Computed values

reaction Rh(EtCp)(cod)* → Rh(cyclo[CCH2CH2CHCHCH2CH2CH])(EtCp)* + H* on Rh(211) precovered with 7.3 CO per nm², 1.78 nm² cell, cod: 1,5-cyclooctadiene; harmonic transition-state theory on r²SCAN+rVV10//rev-vdW-DF2 (remark: the same calculation in rev-vdW-DF2 missed its lab check on clean surfaces' barriers; the slab's lower magnetic state isn't used; may be too fast, as any rise to the separated fragments isn't counted); log10(kf/s⁻¹) at 200 °C: 9.6; log10(kf/s⁻¹) at 300 °C: 10.3; log10(kf/s⁻¹) at 400 °C: 10.8; log10 of the probability of reaction per impinging gas molecule at 300 °C, provided the layer does not block it: 0.0
surface reaction P(CH3)3* → P(CH3)2* + CH3* on η2 CuAl(001) (Al/Cu termination, b < c < a setting); harmonic transition-state theory on optB88-vdW//rev-vdW-DF2 (remark: the same calculation in rev-vdW-DF2 missed its lab check on barriers); log10(kf/s⁻¹) at 200 °C: -3.8; log10(kf/s⁻¹) at 300 °C: -0.7; log10(kf/s⁻¹) at 400 °C: 1.4; log10 of the backward rate constant in site⁻¹ s⁻¹ at 300 °C and unit coverages: -7.5; log10 γ at 300 °C, γ = reaction probability per gas-surface collision: -5.2
reaction Ir(EtCp)(chd)* + O* → Ir(chd)* + cyclo[C(CH2CH3)(O)CHCHCHCH]* on Ir(211), chd: 1,3-cyclohexadiene; harmonic transition-state theory on RPBE//rev-vdW-DF2 (remark: an adsorbate's ring lies on the surface, and has nearly left its metal; a much lower path may exist; only an estimate, as no saddle converged); log10(kf/s⁻¹) at 200 °C, per site at unit coverages: -25.5; log10(kf/s⁻¹) at 300 °C, per site at unit coverages: -18.8; log10(kf/s⁻¹) at 400 °C, per site at unit coverages: -14.1
the reaction Al(hfac)* → Al* + hfac* on Al/Cu-terminated θ-CuAl2(101), hfac: hexafluoroacetylacetonate; harmonic transition-state theory on RPBE//rev-vdW-DF2 (remark: a much lower path may exist); log10(kf/s⁻¹) at 200 °C: 3.2; log10(kf/s⁻¹) at 300 °C: 4.9; log10(kf/s⁻¹) at 400 °C: 6.2
formation of Mo(C6H6)* and C6H6* from Mo(C6H6)2* on (10-11)-oriented hexagonal MoSi2 with a terminating Si layer; harmonic transition-state theory on rev-vdW-DF2 (remark: this method missed its lab check on barriers; DFT didn't follow the whole path); log10(kf/s⁻¹) at 200 °C: 2.2; log10(kf/s⁻¹) at 300 °C: 4.1; log10(kf/s⁻¹) at 400 °C: 5.4; log10 of the backward rate constant in site⁻¹ s⁻¹ at 300 °C and unit coverages: -15.7; log10 γ at 300 °C, γ = reaction probability per gas-surface collision: -2.5
surface reaction H2(ad) → 2 H(ad) on Ru(10-15) with coadsorbed acetylacetonate (acac) at 2.4 nm⁻², 1.69 nm² cell, acac: acetylacetonate; harmonic transition-state theory on RPBE//rev-vdW-DF2 (remark: it may split as it lands); log10(kf/s⁻¹) at 200 °C: 13.0; log10(kf/s⁻¹) at 300 °C: 13.1; log10(kf/s⁻¹) at 400 °C: 13.1
the reaction SiH2Cl2* → SiH2Cl* + Cl* on Si-terminated CoSi2(111) precovered with 9.0 Cl per nm², 1.12 nm² cell; harmonic transition-state theory on optB88-vdW//rev-vdW-DF2 (remark: the same calculation in rev-vdW-DF2 missed its lab check on clean surfaces' barriers; the surface itself rearranges; the barrier may be too high, as the path starts above the reactants' lowest state; may include a further rebuilding of the surface); log10(kf/s⁻¹) at 200 °C: -28.0; log10(kf/s⁻¹) at 300 °C: -21.3; log10(kf/s⁻¹) at 400 °C: -16.6
MoO2F2* → MoOF2* + O* on Mo(110) precovered with 10.7 NH/nm², simulation cell of 1.12 nm² in the surface plane; harmonic transition-state theory on RPBE//rev-vdW-DF2 (remark: the layer rearranges into a higher form than its reference, and a lower one may exist; the barrier may be too high, as the path starts above the reactants' lowest state; the saddle has no imaginary mode on a rigid slab; the saddle is mainly another motion than the bond's breaking; may be too fast, as any rise to the separated fragments isn't counted); log10(kf/s⁻¹) at 200 °C: 5.1; log10(kf/s⁻¹) at 300 °C: 6.4; log10(kf/s⁻¹) at 400 °C: 7.3
reaction Ni(tmeda)Cl2* → NiCl2* + tmeda* on Al/Ni-terminated NiAl(110) precovered with 3.0 CH3CH(CH2)CH3 per nm², 1.64 nm² cell, tmeda: tetramethylethylenediamine; harmonic transition-state theory on rev-vdW-DF2 (remark: this method missed its lab check on clean surfaces' barriers; the path may rise further; only an estimate, as no saddle converged; may be too fast, as any rise to the separated fragments isn't counted); log10(kf/s⁻¹) at 200 °C: 5.5; log10(kf/s⁻¹) at 300 °C: 6.7; log10(kf/s⁻¹) at 400 °C: 7.5
reaction of adsorbed ZrCl4 with adsorbed AlCl3 to adsorbed AlCl4 and adsorbed ZrCl3 on Al-terminated D0₂₃-ZrAl3(110); harmonic transition-state theory on RPBE//rev-vdW-DF2 (remark: a much lower path may exist; further bonds break past the saddle); log10(kf/s⁻¹) at 200 °C, per site at unit coverages: -10.8; log10(kf/s⁻¹) at 300 °C, per site at unit coverages: -6.7; log10(kf/s⁻¹) at 400 °C, per site at unit coverages: -3.9; log10 of the backward rate constant in site⁻¹ s⁻¹ at 300 °C and unit coverages: 1.0
reaction ScCp2Cl* → Sc(cyclo[CCHCHCHCH])CpCl* + H* on Al/Sc-terminated Al3Sc(111) precovered with 10.3 Sc per nm², simulation cell of 2.03 nm² in the surface plane; harmonic transition-state theory on r²SCAN+rVV10//rev-vdW-DF2 (remark: the same calculation in rev-vdW-DF2 missed its lab check on clean surfaces' barriers; the program warned about an electronic state; an adsorbed state may be short-lived; it may split as it lands; the surface itself rearranges; may be too fast, as any rise to the separated fragments isn't counted); log10(kf/s⁻¹) at 200 °C: 13.0; log10(kf/s⁻¹) at 300 °C: 13.1; log10(kf/s⁻¹) at 400 °C: 13.1
loss of one F atom from adsorbed RuF4 to the Al/Ru-terminated RuAl(110) surface, leaving RuF3* and F*; harmonic transition-state theory on RPBE//rev-vdW-DF2; log10(kf/s⁻¹) at 200 °C: 7.8; log10(kf/s⁻¹) at 300 °C: 8.7; log10(kf/s⁻¹) at 400 °C: 9.3; log10 of the backward rate constant in site⁻¹ s⁻¹ at 300 °C and unit coverages: 1.6
the reaction RuO4* → RuO3* + O* on Ru/Si-terminated CsCl-type RuSi(110) precovered with 14.4 Si per nm², 0.97 nm² cell; harmonic transition-state theory on RPBE//rev-vdW-DF2 (remark: the surface itself rearranges; the layer rearranges into a higher form than its reference, and a lower one may exist; it may split as it lands; the barrier may be far too high, as the top wasn't joined to the reactant; no saddle, as the path falls straight to the products; may be too fast, as any rise to the separated fragments isn't counted; further bonds break past the saddle); log10(kf/s⁻¹) at 200 °C: 7.6; log10(kf/s⁻¹) at 300 °C: 8.5; log10(kf/s⁻¹) at 400 °C: 9.1
reaction Mo((CH3)3CN)2(N(CH3)2)2* → Mo((CH3)3CN)2(CH3NCH2)(N(CH3)2)* + H* on Si-terminated Mo5Si3(110); harmonic transition-state theory on rev-vdW-DF2 (remark: this method missed its lab check on barriers); log10(kf/s⁻¹) at 200 °C: 2.1; log10(kf/s⁻¹) at 300 °C: 3.6; log10(kf/s⁻¹) at 400 °C: 4.6; log10 of the backward rate constant in site⁻¹ s⁻¹ at 300 °C and unit coverages: 3.3; log10 γ at 300 °C, γ = reaction probability per gas-surface collision: -0.4
the reaction RhCl(CO)2* → RhCl(CO)* + CO* on Al/Rh-terminated RhAl(110) precovered with 15.8 Al per nm², 1.01 nm² cell; harmonic transition-state theory on RPBE//rev-vdW-DF2 (remark: the surface itself rearranges; a bond is so stretched that an adsorbate may be little more than its pieces; an adsorbed state may be short-lived; it may split as it lands; the barrier may be far too high, as the path may not begin at the reactant's lowest pose; the saddle has no imaginary mode on a rigid slab; may be too fast, as any rise to the separated fragments isn't counted); log10(kf/s⁻¹) at 200 °C: 8.9; log10(kf/s⁻¹) at 300 °C: 9.5; log10(kf/s⁻¹) at 400 °C: 9.9
the reaction SiH3CH3* → CH3* + SiH3* on Si-terminated NbSi2(10-12) precovered with 5.2 I per nm², 1.53 nm² cell; harmonic transition-state theory on optB88-vdW//rev-vdW-DF2 (remark: the same calculation in rev-vdW-DF2 missed its lab check on clean surfaces' barriers; the surface itself rearranges; an adsorbed state may be short-lived; the layer rearranges into a higher form than its reference, and a lower one may exist; a lower path, on which other bonds change too, may exist); log10(kf/s⁻¹) at 200 °C: -12.6; log10(kf/s⁻¹) at 300 °C: -8.7; log10(kf/s⁻¹) at 400 °C: -6.0